Simulation summary

| Compound | Symmetry | Case | Method | Lowest E_f(Mn_Si + Si_Mn) [eV] |
|---|---|---|---|---|
| Mg3Mn4Si4 | Immm | elements: Mn and Si | r²SCAN | 1.21 |